a mean-field microkinetic model on rev-vdW-DF2 (worse than guessing on published processes) gives Ir growth on Ir(211) by thermal ALD with (MeCp)Ir(chd)–O2–H2 cycles (doses: 10 Pa for 2 s then 100 Pa for 10 s then 100 Pa for 10 s, with 5 s purges, chd: 1,3-cyclohexadiene) (remark: this model missed its lab check; every site acts as a step edge in the model; the precursor already loosens a ligand as it lands; the model has no sink for the precursor's carbon, so any that stays limits growth; rests on which adsorbates are assumed to crowd each other; the precursor may go on decomposing, so the real window may end far lower; the film may be impure; by-products leave only because the model's crowding weakens their binding; near this end, the outcome rests on a by-product's vapour pressure, which is very unsure; near this end, growth that counts as self-limited may still rise with the dose) a lowest temperature of the ALD window (scanned from 50 to 400 °C) of 350 °C.
a mean-field microkinetic model on rev-vdW-DF2 (worse than guessing on published processes) predicts that thermal ALD of Cu on Cu(111) from [Cu(Me-amd)]2, then chd (doses: 10 Pa for 2 s then 100 Pa for 10 s, with 5 s purges, Me-amd: N,N'-dimethylacetamidinate, chd: 1,3-cyclohexadiene) (remark: this model missed its lab check; the precursor already loosens a ligand as it lands; the model has no sink for the precursor's carbon, so any that stays limits growth) has a lowest temperature of the ALD window (scanned from 50 to 400 °C) of 50 °C.
a mean-field microkinetic model on r2SCAN+rVV10//rev-vdW-DF2 (worse than guessing on published processes) predicts that thermally activated ALD of rhodium on Rh(211) with [RhCp(η4-butadiene)] in the first half-cycle and H2 in the second (doses: 10 Pa for 2 s then 100 Pa for 10 s, with 5 s purges) (remark: this model missed its lab check; every site acts as a step edge in the model; the precursor already loosens a ligand as it lands; the model has no sink for the precursor's carbon, so any that stays limits growth; the slab's lower magnetic state isn't used) has a lowest temperature of the ALD window (scanned from 50 to 400 °C) of 275 °C.
a mean-field microkinetic model on optB88-vdW//rev-vdW-DF2 (worse than guessing on published processes) gives ruthenium deposition on Ru(10-11) by thermal ALD cycles of a CpRu(CO)2(CH2CH3) dose, exposure to O3 and a final H2 step (doses: 10 Pa for 2 s then 100 Pa for 10 s then 100 Pa for 10 s, with 5 s purges) (remark: this model missed its lab check; the model has no sink for the precursor's carbon, so any that stays limits growth; saturation is unsure, as dense layers rebuild the surface) a lowest temperature of the ALD window (scanned from 50 to 400 °C) of 175 °C.